{"compound": "rubidium–mercury neutral-atom pair in isolation", "system": "lowest state found, head-on (180° c.m. scattering), c.m. energies", "method": "scalar-relativistic CCSD(T)", "remark": "not checked against measurements", "turning-point distance for a collision energy of 1 eV [Å]": 2.696, "turning-point distance for a collision energy of 3 eV [Å]": 2.321, "turning-point distance for a collision energy of 10 eV [Å]": 1.897, "turning-point distance for a collision energy of 30 eV [Å]": 1.552, "turning-point distance for a collision energy of 100 eV [Å]": 1.227, "turning-point distance for a collision energy of 300 eV [Å]": 0.970}
{"compound": "argon–gold neutral-atom pair in isolation", "system": "lowest state found, head-on (180° c.m. scattering), c.m. energies", "method": "scalar-relativistic PBE0", "remark": "not checked against measurements", "turning-point distance for a collision energy of 1 eV [Å]": 2.220, "turning-point distance for a collision energy of 3 eV [Å]": 1.931, "turning-point distance for a collision energy of 10 eV [Å]": 1.641, "turning-point distance for a collision energy of 30 eV [Å]": 1.381, "turning-point distance for a collision energy of 100 eV [Å]": 1.094, "turning-point distance for a collision energy of 300 eV [Å]": 0.854}